First-principles data

CsTl2VSe4 (space group I-42m, #121) by r2SCAN+rVV10 => enthalpy of formation -0.85 eV atom⁻¹
CaRhSi3 (space group I4mm, #107) by r2SCAN => EFG tensor eigenvalue Vzz for Ca 1.21 ×10²¹ V/m², electric field gradient asymmetry η at the calcium nucleus 0.00, magnitude of the Ca quadrupole coupling constant 1.20 MHz, highest ν_NQR(Ca) 0.256 MHz, EFG tensor eigenvalue Vzz for Rh -3.58 ×10²¹ V/m², electric field gradient asymmetry η at the rhodium nucleus 0.00
Ti4RhC2Se (space group P-6m2) by r2SCAN => CIE L* 75, color coordinate a* -2, CIELAB b* (+ yellow, − blue) 4, C*ab 5
Li2(UO2)3(P2O7)2 (space group P-1, #2) by HSE06 => theoretical direct gap Eg^dir 4.62 eV, theoretical Eg^SOC 4.35 eV, theoretical SOC-corrected minimum direct gap 4.37 eV
ScTi2Co2 (space group P4/mbm, #127) by r2SCAN => enthalpy of formation -0.14 eV atom⁻¹
Mg14FeAlO16 (space group Pmmm, #47) by r2SCAN+U shifted to the HSE06 gap => theoretical absorption onset relative to the band gap 3.04 eV, energy at which direct absorption first reaches 10 per micrometre 5.94 eV, direct absorption coefficient at 589 nm 0.011 per μm, ideal solar cell efficiency for a 0.5 μm thick absorber with direct absorption only 0.6 %
SrCrNpO6 (space group P-31c, #163) by r2SCAN shifted to the HSE06 gap => theoretical absorption onset relative to the band gap 0.29 eV, energy at which direct absorption first reaches 10 per micrometre 3.72 eV, direct absorption coefficient at 589 nm 0.00 per μm, ideal solar cell efficiency for a 0.5 μm thick absorber with direct absorption only 7.1 %
Sc5Ir4Sn (space group P4/mmm) by r2SCAN => product of resistivity and electron mean free path along the least favourable axis 24.5 ×10⁻¹⁶ Ω m²